First-principles data

4H-silicon carbide (P6$_3$mc, No. 186), Mo at the Si position, 4H polytype, charge 0, spin 1, on the quasi-cubic site of Si, about C3v symmetry, nucleus: C with 4 Si at 1.88 to 1.89 Å, 4.86 Å from the atom with the most spin, mean of 3 alike by r²SCAN on HSE06 geometries (remark: in a test radical the isotropic part was over 25% off the all-electron value) -> isotropic ¹³C hyperfine coupling constant 1.76 MHz, anisotropic ¹³C HFC A$_{aniso}$ (A∥ = A$_{iso}$ + 2A_aniso) 0.35 MHz
cubic carbon (C) (Fd$\bar{3}$m, No. 227), pair made of S at a substitutional site and the H interstitial, charge 0, spin 1/2, about Cs symmetry, nucleus: C with 4 C at 1.53 to 1.56 Å, 3.06 Å from the atom with the most spin, mean of 2 alike by r²SCAN on HSE06 geometries (remark: in a test radical the isotropic part was over 25% off the all-electron value) -> isotropic ¹³C hyperfine coupling constant 39.1 MHz, anisotropic ¹³C HFC A$_{aniso}$ (A∥ = A$_{iso}$ + 2A_aniso) 0.79 MHz
bixbyite In2O3 (Ia-3), C on O's site next to F on O's site, charge 0, spin 1/2, about C1 symmetry, nucleus: C with 4 In at 2.11 to 2.33 Å, part of the defect and with the most spin by r²SCAN on HSE06 geometries (remark: this charge is never the stable one; in a test radical the isotropic part was over 25% off the all-electron value) -> isotropic ¹³C hyperfine coupling constant 109 MHz, anisotropic ¹³C HFC A$_{aniso}$ (A∥ = A$_{iso}$ + 2A_aniso) 56.2 MHz
monoclinic hafnium oxide, pair made of C at the O position and In at the Hf position, charge 0, spin 1/2, on the O site with 3 Hf at a mean 2.08 Å, about C1 symmetry, nucleus: C with 1 O at 1.45 Å, 1 In at 2.10 Å and 1 Hf at 2.24 Å, part of the defect and with the most spin by PBEsol on HSE06 geometries -> isotropic ¹³C hyperfine coupling constant 76.6 MHz, anisotropic ¹³C HFC A$_{aniso}$ (A∥ = A$_{iso}$ + 2A_aniso) 62.1 MHz, local spin population from Voronoi analysis 0.698 electrons
h-BN (P63/mmc), C on B's site next to C on N's site, at the measured lattice, charge -1, spin 1/2, about C2v symmetry, nucleus: C with 1 C at 1.40 Å and 2 B at 1.48 Å, part of the defect, 1.4 Å from the atom with the most spin by DD-PBE0 on HSE06 geometries -> isotropic ¹³C hyperfine coupling constant -27.6 MHz, anisotropic ¹³C HFC A$_{aniso}$ (A∥ = A$_{iso}$ + 2A_aniso) 1.13 MHz, local spin population from Voronoi analysis 0.005 electrons
alpha-Al2O3 (R-3c), C on Al's site next to Zn on Al's site, charge +3, spin 3/2, about C3 symmetry, nucleus: C with 3 O at 1.29 Å, part of the defect, 2.86 Å from the atom with the most spin by DD-PBE0 on HSE06 geometries (remark: a state with opposed spins is lower; the ground state is unsure) -> isotropic ¹³C hyperfine coupling constant 0.13 MHz, anisotropic ¹³C HFC A$_{aniso}$ (A∥ = A$_{iso}$ + 2A_aniso) 0.30 MHz, local spin population from Voronoi analysis 0.002 electrons
baddeleyite (zirconia), pair made of C at the O position and Ti at the Zr position, charge -1, spin 1/2, on the O site with 4 Zr at a mean 2.21 Å, about C1 symmetry, nucleus: C with 1 Ti at 1.99 Å and 3 Zr at 2.26 to 2.35 Å, part of the defect and with the most spin by HSE06 hybrid DFT (remark: this charge is never the stable one) -> isotropic ¹³C hyperfine coupling constant 34.2 MHz, anisotropic ¹³C HFC A$_{aniso}$ (A∥ = A$_{iso}$ + 2A_aniso) 56.7 MHz, local spin population from Voronoi analysis 0.708 electrons, spin-up minus spin-down s occupation in the atom's PAW sphere 0.017 electrons, p-projected spin magnetization within the atom's PAW sphere 0.342 electrons